Calculated properties

Compound  Symmetry  Theory  Result
C13H14Br2  P-1  r²SCAN+rVV10  electrons per atom (filled shells, C 2p) 3.1; electrons per atom (filled shells, H 1s) 0.8; band centre from the valence band top (filled shells, H 1s) -5.60 eV; electrons per atom (filled shells, Br 4p) 5.1; band centre from the valence band top (filled shells, Br 4p) -1.81 eV
La2AuO2  I4/mmm, no. 139  r2SCAN  electrons per atom (filled shells, O 2p) 4.7; band centre from the Fermi level (filled shells, O 2p) -4.86 eV
La2RuIr3Ga4  P-4m2, no. 115  r2SCAN  resistivity times mean free path along worst axis 30.0 ×10⁻¹⁶ Ω m²
NaAg2AcF8  I422, no. 97  r2SCAN  theoretical least direct gap 1.43 eV; theoretical band gap with spin-orbit coupling 1.30 eV